formula & symmetry & theory & remark & result \\
\hline
Mn9O10 & No. 3 & r2SCAN+U & - & volume per atom 13.5 Å^3/atom \\
Li2Se4UZr & No. 166 & DFT-r2SCAN & the magnetic order is undecided & magnetization M 0.38 μ_B/atom \\